Measurements on ZnO (P63mc) find a formation enthalpy of -83.7 kcal/mol (zincite, 298 K). With DFT (PBEsol), we obtain for wurtzite zinc oxide a formation energy from the elements of -1.49 eV per atom.
With PBE+D3(BJ), we obtain for a sheet of TiPI [P3m1] (1 layer) a formation energy from the elements of -0.59 eV per atom.
With DFT (r2SCAN), we obtain for tetragonal CaPd2As2 [I4/mmm, tetragonal] a formation energy from the elements of -0.81 eV per atom.
In the lab, PbSiO3 (phase not stated) shows a formation enthalpy of -1150.5 kJ/mol (298 K). Calculations on PbSiO3 [Pm-3m] with DFT (PBEsol) yield a formation energy from the elements of -1.88 eV per atom.